According to r2SCAN+D3(BJ), substitutional tellurium on the iodine site in orthorhombic ZrIBr$_{2}$ (Ama2) (1/8 substitution) (remark: doubtful: the cells may differ in a second way, such as a distortion that only some of them made, so their differences needn't come from the stated change) has an energy of substitution of 0.45 eV.
At the DFT-PBEsol level, substitutional barium on the strontium site (site 2 of 2) in trigonal Sr$_{3}$ScTa$_{2}$O$_{9}$ (P-3m1) (1/6 substitution) shows an energy of substitution of -0.13 eV.
At the PET-OMat-S+D3(BJ) (machine-learned potential) level, substitutional antimony on the selenium site in rhombohedral CdHg$_{3}$SeTe$_{3}$ (R3m) (1/4 substitution) shows an energy of substitution of 1.13 eV.
According to vdW-DF-cx, substitutional cadmium on the arsenic site in rhombohedral diarsenic tritelluride (1/14 substitution) (remark: doubtful: it includes the strain energy of another functional's geometry) has an energy of substitution of -0.24 eV.
According to r2SCAN+SOC, B substituting for C in Sc8C3Se3O (R-3m) (1 in 6) (remark: doubtful: it includes the strain energy of another functional's geometry) has an energy of substitution of 1.20 eV.
At the DFT-HSE06 level, substitutional aluminum on the gallium site in hexagonal Zr$_{3}$GaN$_{2}$ (P6$_{3}$/mmc) (1/6 substitution) shows an energy of substitution of 0.20 eV.
At the DFT-r2SCAN level, substitutional silver on the platinum site in hexagonal Mg$_{4}$IrPtAl$_{2}$ (P-6m2) (1/4 substitution) (remark: doubtful) shows an energy of substitution of 2.42 eV.
At the DFT-PBEsol level, N substituting for O (site 1 of 4) in Zn2Si3O8 (C2/m) (1 in 24) shows an energy of substitution of 4.47 eV.
According to PET-OMAD-S (machine-learned potential), substitutional silicon on the gallium site in Ti$_{2}$GaC MAX phase (P6$_{3}$/mmc) (1/8 substitution) has an energy of substitution of -0.26 eV.
At the r2SCAN+rVV10 level, substitutional platinum on the zinc site in wurtzite zinc monosulfide (P6$_{3}$mc) (1/18 substitution) (remark: doubtful: it includes the strain energy of another functional's geometry) shows an energy of substitution of 3.32 eV.
According to DFT-r2SCAN, substitutional platinum on the titanium site in ramsdellite titanium(IV) oxide (1/8 substitution) has an energy of substitution of 8.38 eV.
According to MS-B86bl, substitutional titanium on the calcium site in tetragonal CaPd$_{6}$Bi (P4/mmm) (1/4 substitution) (remark: doubtful: it includes the strain energy of another functional's geometry) has an energy of substitution of -1.13 eV.
According to vdW-DF, substitutional iridium on the vanadium site in monoclinic scandium orthovanadate (ScVO$_{4}$) (C2/c) (1/4 substitution) (remark: doubtful: it includes the strain energy of another functional's geometry) has an energy of substitution of 7.52 eV.
According to PET-OMat-S (machine-learned potential), substitutional cadmium on the aluminum site (site 1 of 2) in monoclinic Ga$_{3}$AlN$_{3}$As (Cm) (1/4 substitution) has an energy of substitution of 2.66 eV.
According to r2SCAN+rVV10, substitutional lead on the aluminum site (next to 10 Al, 1 Mo and 1 Ta) in triclinic TaMoCo$_{3}$Al$_{7}$ (P1) (1/21 substitution) has an energy of substitution of 1.97 eV.
According to DFT-HSE06, substitutional rhenium on the silicon site in tetragonal Nb$_{3}$Si$_{2}$ (P4/mbm) (1/12 substitution) has an energy of substitution of 2.51 eV.
According to DFT-HSE06, W substituting for Mo in Ba2YMoO6 (Fm-3m) (1 in 4) has an energy of substitution of -0.90 eV.
According to optB88-vdW, substitutional mercury on the zinc site in tetragonal MgTiZn$_{2}$ (P4/mmm) (1/16 substitution) (remark: doubtful: it includes the strain energy of another functional's geometry) has an energy of substitution of 0.31 eV.
At the DFT-PBEsol level, Sc substituting for Y in YIrZn (P31m) (1 in 9) shows an energy of substitution of 0.11 eV.
According to DFT-HSE06, La substituting for Y in Ba2YB2O6Cl (P21/m) (1 in 4) (remark: doubtful: it includes the strain energy of another functional's geometry) has an energy of substitution of 0.55 eV.
According to DFT-HSE06, substitutional tin on the antimony site (10-fold site) in triclinic Ni$_{5}$Sb$_{2}$ (P-1) (1/8 substitution) has an energy of substitution of 0.16 eV.
At the WC level, substitutional zirconium on the titanium site in cubic TiRuAl$_{2}$ (F-43m) (1/16 substitution) (remark: doubtful: it includes the strain energy of another functional's geometry) shows an energy of substitution of 0.28 eV.
According to PET-OMat-S (machine-learned potential), substitutional antimony on the tellurium site in rhombohedral K$_{3}$TaSeTe$_{3}$ (R3m) (1/12 substitution) has an energy of substitution of 1.90 eV.
At the DFT-PBEsol level, substitutional zinc on the iron site in Heusler FeCo$_{2}$Ga (1/8 substitution) shows an energy of substitution of 0.29 eV.